Computed values

We ran r2SCAN meta-GGA on oxygen substituted for nitrogen at the (10-11) twin boundary in WC-structured TaN (one impurity atom per 0.90 nm²) (remark: not checked against measurements) and found that its segregation energy at the most stable site, relative to a substitutional site in bulk TaN (negative = favorable segregation) is -0.68 eV.